rev-vdW-DF2//r2SCAN+rVV10 predicts that the etch step (*O)3Si(OH) + H2O(g) → (*O)2Si(OH)2 + *OH (H2O breaking the Si-O back bond) on α-cristobalite SiO$_{2}$(101) with 4.9 ≡Si-OH per nm² (one OH per surface Si bearing it) (1.63 nm^2 surface supercell) (remark: r2SCAN+rVV10 missed its lab check on barriers) has an activation energy E$_{a}$, referenced to the adsorbed state of 1.63 eV, an E$_{TS}$ relative to the separated reactants of 0.95 eV and a reverse barrier of 0.52 eV.
HSE06-D3(BJ)//r2SCAN+rVV10 with a ωB97M-V cluster correction predicts that the etch step (*Si)SiBr3 + HCl(g) → *SiH + SiBr3Cl(g) (HCl breaking the last Si-Si back bond) on Si(111), with one H on each top Si atom (1.15 nm² cell) (remark: r2SCAN+rVV10 missed its lab check on barriers) has a forward barrier from the adsorbed state of 2.48 eV, an E$_{TS}$ (relative to separated reactants) of 2.27 eV, a reverse barrier from the adsorbed products of 2.85 eV and an effective barrier (largest energy rise from an earlier to a later state along the pathway, including desorption) of 2.48 eV.